* unsupported (101) nanosheet comprising 8 cationic layers of orthorhombic Pca21-ZrO2, polar axis c, with 3 HF taken up on each face per 37 Å² cell: LDA on r²SCAN+rVV10 geometries (remark: not checked against measurements) relative energy of the parent bulk polymorph, referenced to bulk monoclinic P21/c 40.1 meV per cation
* free-standing slab model of the (101) surface of polar orthorhombic Pmn2_1 HfO2 containing 6 cation layers, indexed on a 3.4 × 5.1 × 3.8 Å cell, 1×2 cell, with 1 × (O²⁻ added on the positive face and O²⁻ taken off on the negative face) per 52 Å² cell: LDA on r²SCAN+rVV10 geometries (remark: not checked against measurements) relative energy of the parent bulk polymorph, referenced to bulk monoclinic P21/c 101.0 meV per cation
* a free-standing (111) film of 6 cation layers cut from polar orthorhombic (Pca21) Hf0.5Zr0.5O2, polar axis c, Hf and Zr in alternate planes, bare: PBEsol on r²SCAN+rVV10 geometries (remark: not checked against measurements) relative energy of the parent bulk polymorph, referenced to bulk monoclinic P21/c 55.2 meV per cation, vacuum level (VL) offset of the +P face with respect to the −P face -2.08 eV